With TASK, we obtain for oxygen vacancy near the interface of germanium (110) with GeO2 (5.2 Å into the amorphous GeO2 from interface 1, at a site bonded to 2 Ge) (remark: one site in one model; shallow levels aren't counted; a charge may be bound only by the small cell) a stable charge state at the Ge VBM of 0.00 e and a stable charge state with the Fermi level at the conduction band minimum of Ge of -2 e.

With TASK, we obtain for near-interface H interstitial in HfO2/Ge(001) (0.2 Å into the amorphous HfO2 from interface 1, the upper (001) face of Ge against HfO2, bonded to 1 O at charge +1, bonded to 1 O at charge -1) (remark: one site in one model; shallow levels aren't counted; includes a wider rearrangement of the stack; the H stays a proton, with its electrons on the stack's own atoms) a stable charge state at the Ge VBM of 1 e and a stable charge state with the Fermi level at the conduction band minimum of Ge of -1 e.